Computed values

An In atom (with a share of the trapped electrons; neighbours O at 2.10, 2.13, 2.26, 2.36 and 2.36 Å; nearest metal Zn at 3.00 Å; 2.18 Å from the defect) at an O vacancy (charge 0; the missing O was bonded to 2 In and 2 Zn; nearest metals Zn at 1.8 Å, In at 2.2 Å, In at 2.2 Å, Zn at 2.4 Å and Zn at 3.1 Å) in amorphous In-Zn oxide (In:Zn = 1:3) was studied in LAK on r2SCAN geometries (remark: such values missed their lab check, which had only other elements; a learned potential made the glass; it may ionize in a larger cell), where its ¹¹⁵In quadrupole coupling C_Q (eQV_zz/h) equals -289 MHz and its electric-field-gradient (EFG) asymmetry η equals 0.55.
Within LAK on r2SCAN geometries, a Ga atom (bonded to 4 O; 3.67 Å from the defect) at an O vacancy with one H 2.2 Å away (charge -1; as H on metal; the missing O was bonded to 2 Ga and 1 Zn; the metals nearest to the vacant site are Ga at 1.2 Å, Zn at 1.9 Å, Ga at 2.4 Å, Ga at 2.7 Å and Zn at 3.1 Å) in amorphous Ga-Zn-O with Ga:Zn = 2:1 (remark: such values missed their lab check; a learned potential made the glass; metals trap two of the electrons) is found to have a quadrupole interaction constant C_Q of the ⁷¹Ga nucleus of 19.1 MHz.
An O atom (in C5H7CuO2; bonded to C and Cu) of the adsorbed product of the step Cu(acac)2 → Cu(acac)* + acac* on uncovered (111) face of aluminum (coverage 0.91 per nm²) was studied in r2SCAN+rVV10 (remark: the product may have lower forms), where its r(O-C) equals 1.26 Å, its r(O-Cu) equals 1.92 Å and its perpendicular height above the outermost heavy atom of the adsorbate-free substrate equals 3.5 Å.
Within r2SCAN+rVV10//rev-vdW-DF2, the reaction Cu(P(CH3)3)(acac)* → Cu(P(CH3)3)* + acac* on Al/Cu-terminated θ-CuAl2(101) (acac: acetylacetonate) (remark: the same calculation in rev-vdW-DF2 missed its lab check; no saddle, as the path falls straight to the products; the top lies below the separated reactants or products) is found to have a maximum energy along the proposed reaction path, relative to the adsorbed reactant of -0.05 eV and an E_max of the proposed path vs. gas-phase reactant of -3.09 eV.